Simulation summary

When hexagonal AlB2 [P6/mmm] (face: (0 0 1), rich: Al) is calculated with r2SCAN+rVV10, the surface energy of the most stable (001) termination in the Al-rich limit is 1.32 J/m2.